Simulation summary

Task: estimate the r2SCAN meta-GGA result for CoPt₄Rh (Cmme, No. 67) (2:2 superlattice).
Answer: density of states N(E) averaged over approximately E_F ± 0.4 eV 0.921 states/eV per atom, spin polarization near E_F -14.41 % and largest on-site spin moment 2.274 μB

Q: What does SCAN give for PbPdY₂ (P2₁/m, No. 11)?
A: The density of states N(E) averaged over approximately E_F ± 0.4 eV is 0.417 states/eV per atom.